{"compound": "HF2⁻-induced Si-H bond rupture in the Si(GeH3)3-H cluster of SiGe, with NH4⁺, in water", "system": "1 M pre-complexed etchant, +3 explicit H2O, associative route", "method": "ωB97M-V/SMD//B3LYP-D4", "remark": "this method missed its lab check; no saddle was found, so a constrained structure stands in for it", "ΔG_TS1 referenced to the separate reactants (Si–F bond making and H transfer, T = 25 °C) [kJ/mol]": 73.8}
{"compound": "HF2⁻ attack on an Al(OH)2(H2O)-NHAl(OH)2(H2O) cluster representing AlN with Al–N bond rupture in aqueous medium", "system": "3 additional explicit H₂O, etchant at 1 mol L⁻¹, path starting with binding of the new group at the metal center", "method": "ωB97M-V/SMD//B3LYP-D4", "remark": "this method missed its lab check; includes the metal's uptake of water; the metal may hold too few waters; forms with a further bridge, which can be much lower, were left out", "ΔG‡(TS1) vs. separated reactants (Al–F formation, 25 °C) [kJ/mol]": 14.3, "ΔG(INT1) at 25 °C relative to separated reactants (scissile bond intact, incoming non-water ligand coordinated to the metal) [kJ/mol]": -41.2, "Gibbs energy of the Al–F bond-forming transition state (TS2) at 25 °C measured from the reactants at infinite separation [kJ/mol]": -21.9}
{"compound": "the aqueous oxidation of the Si-Si bond of Si(OH)3-Si(OH)3 (a cluster model of silicon) by H2O2", "system": "3 further explicit waters, etchant at 1 mol/L, multistep oxidation", "method": "LC-ωPBE-D3(BJ)/SMD//B3LYP-D4", "remark": "this method missed its lab check; in ωB97M-V/SMD it lies below a neighboring minimum, so is no barrier from that side", "ΔG_TS1 referenced to the separate reactants (Si–O bond making and H transfer, T = 25 °C) [kJ/mol]": 75.8}
{"compound": "aqueous cleavage of the Si-O bond of Si(CH3)2-O in the ring Si(CH3)2O(SiH2O) (a cluster model of a low-k organosilicate) by water (helped by H3PO4)", "system": "3 added explicit waters, c(etchant) = 1 mol/L, along the associative path", "method": "PBE0-D3(BJ)/SMD//B3LYP-D4", "remark": "this method missed its lab check; in ωB97M-V/SMD it lies below a neighboring minimum, so is no barrier from that side", "ΔG‡(TS1) vs. separated reactants (Si–O formation, 25 °C) [kJ/mol]": 32.8}
{"compound": "the aqueous cleavage of the Si-O bond of SiH3-OH by acid hydrolysis with H3O⁺", "system": "3 further explicit waters, etchant at 1 mol/L, associative path", "method": "ωB97M-V/SMD//B3LYP-D4", "remark": "this method missed its lab check; in ωB97M-V/SMD it lies below a neighboring minimum, so is no barrier from that side; probably too high, as the hydronium must stay beside the bond", "ΔG_TS1 referenced to the separate reactants (Si–O bond making and H transfer, T = 25 °C) [kJ/mol]": 38.6, "free-energy change from the separated reactants to the second transition state (Si–O bond scission accompanied by hydrogen transfer) at 25 °C [kJ/mol]": 44.8}
{"compound": "the aqueous cleavage of the Mo-O bond of MoO2(OH)-OMoO2OH (a cluster model of MoO3) by H3PO4", "system": "1 further explicit water, etchant at 1 mol/L, a path on which the metal first binds the new group", "method": "r²SCAN-D4/SMD//B3LYP-D4", "remark": "this method missed its lab check; includes the metal's uptake of water; the metal may hold too few waters; forms with a further bridge, which can be much lower, were left out", "ΔG‡(TS1) vs. separated reactants (Mo–O formation, 25 °C) [kJ/mol]": -5.9, "G_rel of the intermediate after coordination of a new non-water ligand to the metal and before bond cleavage (25 °C, reference: separated reactants) [kJ/mol]": -17.3, "free-energy change from the separated reactants to the second transition state (Mo–O bond scission accompanied by hydrogen transfer) at 25 °C [kJ/mol]": 5.1, "ΔG(separated reactants → product complex) at 25 °C [kJ/mol]": 11.2}
{"compound": "oxidation in water of the germanium–hydrogen bond of Ge(GeH3)(OH)2-H, a cluster representing germanium, by H2O2", "system": "3 more waters included explicitly, 1 mol dm⁻³ etchant, oxidation proceeds stepwise", "method": "ωB97M-V/C-PCM//B3LYP-D4", "remark": "this method missed its lab check; in ωB97M-V/SMD it lies below a neighboring minimum, so is no barrier from that side", "Gibbs free energy of the first transition state (Ge-O bond formation and 2 H transfers) relative to the separated reactants at 25 °C [kJ/mol]": 83.7}
{"compound": "the aqueous cleavage of the Si-O bond of Si(CH3)(OH)2-OH (a cluster model of a low-k organosilicate) by water (helped by H3PO4)", "system": "3 further explicit waters, etchant at 1 mol/L, associative path", "method": "PBE0-D3(BJ)/SMD//B3LYP-D4", "remark": "this method missed its lab check; in ωB97M-V/SMD it lies below a neighboring minimum, so is no barrier from that side", "Gibbs free energy of the first transition state (Si-O bond formation and 2 H transfers) relative to the separated reactants at 25 °C [kJ/mol]": 73.4}